r²SCAN run on Al₂Ge₂O₇(0 1 0) surface in P-1, triclinic finished: surface energy σ = 1.24 J m⁻²
r²SCAN+rVV10 run on Cs₈CrO₅(N₃)₃F(0 1 0) surface in P1, triclinic, no spin (remark: perhaps lowered by a distortion) finished: surface energy σ = 0.25 J m⁻²
r²SCAN run on LuReN₃(1 2 0) surface in Pnma, orthorhombic finished: surface energy σ = 1.33 J m⁻²
r²SCAN run on Nd₂AlMoO₆(1 0 -1) surface in P2₁/c, monoclinic finished: surface energy σ = 1.62 J m⁻²
r²SCAN run on MgB3N3Se in P-1, (0001) surface finished: surface energy σ = 0.03 J m⁻²
r²SCAN run on ScW₂Re₂C₄(01-14) surface in P3m1, trigonal finished: surface energy σ = 2.82 J m⁻²
r²SCAN run on PaRu₃B(2 1 0) surface in Pm-3m, cubic finished: surface energy σ = 2.65 J m⁻²
r²SCAN run on Co₂Pd₄P(1 0 0) surface in P4/mmm, tetragonal finished: surface energy σ = 1.59 J m⁻²
r²SCAN run on KNaTi₂Te₄(10-10) surface in P-3m1, trigonal finished: surface energy σ = 0.30 J m⁻²
r²SCAN run on Tm₄B₃C₄(1 1 0) surface in P-1, triclinic finished: surface energy σ = 1.29 J m⁻²
r²SCAN run on LiB3O5 in P21, (101) surface finished: surface energy σ = 0.36 J m⁻²
GGA-PBEsol run on La3CoC3 in P4/mmm, (102) surface, no spin finished: surface energy σ = 0.30 J m⁻²
r²SCAN+rVV10 run on Zn₂SnSb₂Te(0001) surface in P3m1, trigonal finished: surface energy σ = 0.41 J m⁻²
r²SCAN+rVV10 run on CrSeS in C2/m, (100) surface finished: surface energy σ = 0.22 J m⁻²
r²SCAN run on Mn₂SiN₃(3 1 0) surface in Cmc2₁, orthorhombic finished: surface energy σ = 1.76 J m⁻²
GGA-PBEsol run on Ni₅Pd₂Cu(1 0 2) surface in P4/mmm, tetragonal finished: surface energy σ = 2.14 J m⁻²
r²SCAN run on TiMo2Si in P42/mmc, (001) surface finished: surface energy σ = 2.63 J m⁻²
r²SCAN run on Ca₂VMoN₄(10-11) surface in P6₃/mmc, hexagonal finished: surface energy σ = 1.61 J m⁻²
r²SCAN run on CdTiN₂(1 0 0) surface in I4₁/amd, tetragonal finished: surface energy σ = 0.38 J m⁻²
r²SCAN run on MnCo₂B(1 1 2) surface in Immm, orthorhombic (remark: perhaps lowered by a distortion) finished: surface energy σ = 1.70 J m⁻²
r²SCAN run on Fe3InO6 in Pc, (010) surface finished: surface energy σ = 1.39 J m⁻²
r²SCAN run on Th₂Mn₃Al(20-25) surface in R-3m, rhombohedral finished: surface energy σ = 1.49 J m⁻²
r²SCAN run on ZrFe4Si2 in Pnnm, (201) surface finished: surface energy σ = 2.27 J m⁻²
r²SCAN run on HfN₂(0 0 1) surface in I4/mcm, tetragonal finished: surface energy σ = 1.17 J m⁻²
r²SCAN run on Y₃SiN₄F(10-10) surface in P6₃mc, hexagonal finished: surface energy σ = 1.22 J m⁻²
r²SCAN run on CrGa(1 0 2) surface in Pnma, orthorhombic finished: surface energy σ = 1.07 J m⁻²
r²SCAN run on YAlB₄(10-11) surface in P6/mmm, hexagonal finished: surface energy σ = 1.91 J m⁻²
r²SCAN run on Nb₂VMn₆(1 0 -1) surface in Cm, monoclinic finished: surface energy σ = 2.12 J m⁻²
r²SCAN run on Mo₃Mn(0 0 1) surface in P4/mmm, tetragonal finished: surface energy σ = 2.27 J m⁻²
r²SCAN run on YTh₄CoPd₁₄(1 1 -1) surface in C2/m, monoclinic finished: surface energy σ = 1.50 J m⁻²
r²SCAN run on Ta₅Re₂Os₈Al₅(1 0 1) surface in I4/m, tetragonal finished: surface energy σ = 3.40 J m⁻²